| formula | case | method | remark | shortest bond length Ni-Si [Å] | longest bond length Ni-Si [Å] | bond length Ni-W (to the adsorbate) [Å] |
|---|---|---|---|---|---|---|
| clean NiSi(010) slab (Miller indices referred to the Pnma cell with b shortest) | surface Ni atom (bonded to 4 Si, and to W of the adsorbate; 0.1 Å above the adsorbate-free surface's top heavy atom) beside intact adsorbed W(NtBu)2(NMe2)2, surface coverage 0.44 nm⁻² | r2SCAN+rVV10 | the thin slab distorts; the surface is metastable, as it has a lower form; partly dissociated, with a bond stretched by over 18% | 2.23 | 2.33 | 2.53 |